DFT results

Q: What does PBEsol ΔSCF on r2SCAN+rVV10 geometries give for a C atom (in C3H7Cl2Si; bonded to 2 H and 2 C) of the adsorbed product of the step O-H* + Si(nPr)Cl3 → O-Si(nPr)Cl2* + HCl on non-crystalline SiO2 carrying 4.1 OH per nm² of surface (adsorbate coverage of 0.69 per nm²) (remark: its lab check passed, but had no case like this; one small patch, and a learned potential made the glass; the surface is metastable, as it has a lower form; the product may have lower forms)?
A: The C 1s XPS peak position on a binding-energy scale zeroed at the adsorbate-free surface's vacuum level and calibrated with one measured line is 290.48 eV.